DFT results

HfZr3Ta2N6 (space group C2)
functional: DFT-r2SCAN
remark: doubtful: the cell and its end members may not have kept one structure
mixing enthalpy with respect to Immm Hf₂TaN₃ and Immm Zr₂TaN₃: -3.116 meV per atom